r²SCAN predicts that Pt3Cu4Sn [C2/m] (on the lattice of Pt3Pd4Sn) has a near-Fermi-level density of states (DOS, window half-width ≈ 0.2 eV) of 0.332 states/eV per atom.
r²SCAN gives Nb2SeS [Cm] an enthalpy of formation of -0.86 eV atom⁻¹.